DFT results

Formula & Case & Functional & Remark & Intensity-weighted centroid of the harmonic frequencies [cm^-1] \\
\hline
bare (0001) surface of β-Si$_3$N$_4$ & band of the umbrella of CH3 bonded to N (4 modes per cell) at the reacting site after the step Hf(NEtMe)4 → Hf(NEtMe)3* + NEtMe*, 1.5 nm² supercell & PBEsol & such values missed their lab check in r2SCAN+rVV10; the product may have lower forms & 1357 \\